Relaxed structures from a DFT study of Al on La's site next to Al on La's site in La2O3 (P-3m1)

They can include metastable forms, forms that only their symmetry keeps from distorting, and reference structures, such as a clean host or a free molecule. Many lattices were held, and may come from another functional. Learned potentials proposed many of the starting structures, and made any amorphous part.

A supercell with the defect (2 Al, 46 La and 72 O atoms), relaxed in r2SCAN:
120
Lattice="0 13.6321 0 11.8057 -6.816 0 0 -6.816 -12.254" pbc="T T T"
O 4.236 -6.946 -12.189
O 7.907 -6.859 -12.234
O 2.015 -3.041 -12.18
O 11.521 -0.192 -12.121
La 3.916 -4.547 -10.808
La 5.867 -1.122 -10.75
La 3.962 2.309 -10.774
La 1.946 5.699 -10.784
La 11.795 -11.405 -10.737
La 5.931 -7.929 -10.743
La 9.846 -7.944 -10.722
La 7.874 -4.592 -10.744
La 11.778 -4.522 -10.741
La 9.827 -1.168 -10.703
La 1.976 -1.111 -10.722
La 7.881 2.256 -10.738
O 7.918 -9.135 -10.08
O 11.785 -9.135 -10.082
O 1.969 -5.665 -10.143
O 9.857 -5.668 -10.083
O 5.897 -5.635 -10.064
O 3.968 -2.29 -10.06
O 7.779 -2.325 -10.142
O 5.906 1.142 -10.123
O 1.967 1.242 -10.133
O 3.94 4.548 -10.109
O 9.82 1.148 -10.029
O 0.02 4.5 -10.028
O 3.954 2.26 -8.352
O 1.948 5.724 -8.353
O 9.805 -7.935 -8.321
O 3.916 -4.557 -8.299
O 7.876 -4.589 -8.318
O 1.987 -1.089 -8.3
O 5.854 -1.089 -8.301
O 9.834 -1.14 -8.272
O 7.867 2.267 -8.258
O 5.993 -7.898 -8.238
O 11.803 -4.559 -8.239
O 0.001 8.983 -8.249
La 11.796 -9.114 -7.659
La 3.925 -2.281 -7.659
La 3.946 4.576 -7.679
La 9.856 -5.677 -7.573
La 5.898 -5.631 -7.637
La 7.842 -2.294 -7.638
La 9.811 1.099 -7.609
La 1.978 1.181 -7.646
La 5.892 1.151 -7.642
La 0.023 4.525 -7.597
La 7.905 4.531 -7.631
La 1.994 7.93 -7.641
O 2.254 3.6 -6.258
O 11.758 -7.183 -6.202
O 9.537 -3.279 -6.192
O 1.957 -3.353 -6.114
O 5.866 -3.364 -6.147
O 7.803 -0.001 -6.092
O 3.822 0.109 -6.079
O 5.848 3.393 -6.107
O 9.874 3.436 -6.082
O 3.905 6.783 -6.1
O 8.081 -6.722 -5.976
O 0.017 6.585 -5.997
La 1.888 -1.095 -4.747
La 3.873 2.329 -4.737
La 9.912 -7.92 -4.636
La 3.937 -4.501 -4.595
La 8.01 -4.538 -4.593
La 9.888 -1.276 -4.596
La 5.901 -1.119 -4.617
La 7.85 2.244 -4.589
La 11.798 2.274 -4.58
La 1.967 5.609 -4.646
La 5.902 5.686 -4.587
O 1.558 1.374 -4.149
O 3.853 -2.2 -3.954
O 9.838 1.077 -3.97
O 7.871 4.532 -3.973
O 1.975 7.955 -3.98
O 5.931 7.985 -3.977
O 10.293 -5.428 -3.91
O 7.857 -2.274 -3.909
O 5.81 1.187 -3.946
O 0.003 4.017 -3.922
O 3.964 4.508 -3.885
O 0.072 11.352 -3.867
Al 0.023 2.255 -3.788
Al 1.945 1.153 -2.34
O 1.898 5.689 -2.261
O 7.964 -4.596 -2.182
O 9.921 -1.208 -2.174
O 5.918 -1.134 -2.219
O 1.966 -0.609 -2.206
O 3.48 2.021 -2.218
O 7.842 2.239 -2.15
O 5.903 5.692 -2.154
O 9.811 5.717 -2.241
O 3.937 9.147 -2.156
O 11.797 2.269 -2.147
O 0.41 2.034 -1.98
La 7.873 -2.289 -1.511
La 3.887 -2.133 -1.533
La 5.764 1.13 -1.534
La 9.835 1.092 -1.532
La 3.862 4.513 -1.491
La 7.873 4.538 -1.541
La 1.975 7.95 -1.548
La 5.926 7.98 -1.539
La 0.004 11.433 -1.482
La 9.901 -5.736 -1.39
La 0.081 4.505 -1.38
O 5.693 3.313 -0.151
O 1.951 10.456 -0.131
O 9.952 -3.517 -0.047
O 5.972 -3.407 -0.035
O 9.867 3.441 -0.025
O 0.012 6.76 -0.016
O 3.9 6.788 -0.044
O 7.927 6.831 -0.021
